First-principles data

compound  symmetry  system  theory  remark  result
monolayer WS2 capped with amorphous HfO2  -  O atom (bonded to 1 O at 1.44 Å and 3 Hf at 2.30 to 2.32 Å; 1.4 Å from the defect's centre; 3.2 Å into the amorphous HfO2 from the interface) at an O dangling bond (backed by one Hf) (charge +1; 2.5 Å into the amorphous HfO2 from the interface) in a stack  r2SCAN ΔSCF on HSE06+D3(BJ) geometries  atoms' shifts narrowly missed their lab check; one small model of the interface; atoms move off their sites  O 1s XPS peak shift toward higher binding energy from the average position inside the amorphous HfO2 before the defect is introduced 2.72 eV
a-Ga-Zn-O (cation ratio Ga:Zn = 1:1)  -  Zn atom (bonded to 4 O at 1.90 to 1.99 Å), defect-free, melt-quenched sample 6  HSE06 on r2SCAN geometries  such values missed their lab check; a learned potential made the glass  ⁶⁷Zn quadrupolar coupling constant C_Q -10.0 MHz
amorphous In-Ga oxide (In:Ga = 1:2)  -  Ga atom (bonded to 5 O; 2.89 Å from the defect) at interstitial H (charge +1; as a hydroxyl; nearest metals Ga at 2.5 Å, Ga at 2.6 Å, Ga at 2.8 Å, Ga at 2.9 Å and In at 3.1 Å)  r2SCAN  such values missed their lab check; a learned potential made the glass; includes a lasting rearrangement of the glass  nuclear quadrupole coupling constant C_Q of ⁷¹Ga 11.2 MHz; quadrupolar asymmetry 0.81
vacancy-compensated La-doped Pca2₁ ZrO2, La on 6.25% of cation sites and vacancies on 1.56% of O sites  -  polar-phase (111) in-plane lattice, ε∥ = 0%, this phase in its lowest-energy epitaxial orientation, single quasirandom Zr30La2O63 supercell  LDA  not checked against measurements  energy difference from the polar Pca2_1 film, E − E_film(Pca2_1) 0.0 meV per formula unit
diamond cubic elemental silicon  -  Te(Si)–Al(Si), charge 0, spin 1/2, about C3v symmetry, nucleus: Te with 3 Si at 2.62 Å and 1 Al at 2.69 Å, part of the defect, 2.62 Å from the atom with the most spin  HSE06  the cell is far too small for this state  atomic spin population (Voronoi partitioning) 0.026 electrons; local s-channel spin population (PAW-sphere projection) 0.031 electrons; atomic p spin population ρp (PAW sphere) -0.009 electrons; Nd↑ − Nd↓ in the atom's PAW sphere 0.003 electrons
Mo2C  Pbcn  cleavage on the (001) plane, ζ-Fe2N-type structure, axes a < c < b, a cut that shares one atomic plane's atoms between the two sides, with C outermost on both sides  r2SCAN  this cut was chosen for its relaxed work, and a flat one may break fewer bonds  unrelaxed separation energy at an opening displacement of 1.4 Å 5.493 J/m^2; unrelaxed separation energy at an opening displacement of 1.9 Å 6.545 J/m^2; unrelaxed separation energy at an opening displacement of 2.6 Å 7.141 J/m^2; unrelaxed separation energy at an opening displacement of 3.6 Å 7.377 J/m^2; unrelaxed cleavage energy at full separation 7.442 J/m^2
Mo substituting for W at the (211) twin boundary in C11b WSi2  -  solute concentration at the boundary of 1 atom/0.85 nm²  RPBE  not checked against measurements  solute segregation energy to the energetically preferred site from a substitutional site in bulk WSi2 (negative if bound) -0.03 eV
tantalum diboride  P6/mmm  interstitial C (C(i)) diffusion  PBEsol on rescaled r2SCAN geometries  not checked against measurements; the real crystal is probably full of vacancies, unlike this ideal one  activation energy for migration in the (001) plane neglecting zero-point energy 0.77 eV; migration energy Em within the (001) plane including r2SCAN ZPE 0.72 eV